Calculated properties

| formula | space group | case | theory | remark | ΔE_sub [eV] |
|---|---|---|---|---|---|
| Mg6GaAl | P4/mmm | Pb substituting for Al, 1 in 4 | PET-OMat-S (machine-learned potential) | - | -0.15 |
| AlZn3Pd4Sr2 | P-4m2, no. 115 | Tl substituting for Al (Tl_Al), 1 in 4 | PET-MAD-S 1.6 (machine-learned potential) | - | 0.65 |
| delafossite AlCuO2 | R-3m, no. 166 | Hg substituting for Al (Hg_Al), 1 in 7 | r2SCAN meta-GGA | doubtful | 9.29 |
| TaWReS6 | - | Cl substituting for S (next to 1 Re and 2 W) in a sheet, 1 in 30 | r2SCAN meta-GGA | - | 1.15 |
| NH4At | P-43m | P substituting for N, 1 in 8 | SOGGA | doubtful: it includes the strain energy of another functional's geometry | 2.58 |
| HfSTe | P21/m | Br substituting for S, 1 in 8 | vdW-DF3-opt1 | doubtful: it includes the strain energy of another functional's geometry | 0.37 |
| YScInN3 | P2/m | C substituting for N (next to 3 In, 1 Sc and 2 Y), 1 in 12 | HSE06 hybrid DFT | - | 3.89 |
| AlCa2O4 | I4/mmm, no. 139 | Cd substituting for Al (Cd_Al), 1 in 5 | DFT-LDA | doubtful: it includes the strain energy of another functional's geometry | 8.13 |
| LaAl | Cmcm | Cd substituting for Al (10-fold site), 1 in 16 | rev-vdW-DF2 | doubtful: it includes the strain energy of another functional's geometry | 0.36 |
| MgY4Rh5 | P4/mmm | Ti substituting for Y (14-fold site), 1 in 16 | DFT (PBEsol) | - | 0.32 |
| BSi2P | I-42d | Zn replacing B, substitution level 1/10 | vdW-DF3-opt1 | doubtful: it includes the strain energy of another functional's geometry | 2.36 |
| Nb7BaO9 | P4/mmm, no. 123 | C substituting for O (C_O) (site 1 of 4), 1 in 18 | SevenNet-l3i5 (machine-learned potential) | - | 5.39 |
| AsP | - | Zn substituting for As (Zn_As) in a sheet, 1 in 16 | r2SCAN+SOC | doubtful: it includes the strain energy of another functional's geometry | 1.03 |
| AlTi8 | I4/mmm, no. 139 | Ta substituting for Ti (Ta_Ti) (next to 2 Al and 10 Ti), 1 in 24 | r2SCAN meta-GGA | - | 0.14 |
| AlNi2Ti2 | P4/mbm, no. 127 | Ag substituting for Ni (Ag_Ni), 1 in 12 | PET-OMat-S (machine-learned potential) | - | 1.42 |
| Mg2AuIn | P4/mmm | Pb substituting for In, 1 in 8 | N12 | doubtful: it includes the strain energy of another functional's geometry | 0.36 |